DFT results

crystal  case  functional  remark  binding energy per interface between layers [meV/Å^2]
a 6-layer stack of WS2 in AbA BcB CaC BcB AbA BcB stacking  sites lettered from the bottom, anions in capitals  rev-vdW-DF2  not checked against measurements; this method probably binds layers somewhat too strongly  22.58